DFT results

## AgBaFS in #129
r2SCAN meta-GGA results
mean Bader basin volume (Ag): 19.1 Å³
mean Bader basin volume (Ba): 24.2 Å³
mean Bader basin volume (S): 26.4 Å³
mean Bader basin volume (F): 14.7 Å³

## Ag8Al4Zn in #12
r2SCAN meta-GGA results
mean Bader basin volume (Ag): 18.7 Å³
mean Bader basin volume (Zn): 14.4 Å³
mean Bader basin volume (Al): 11.8 Å³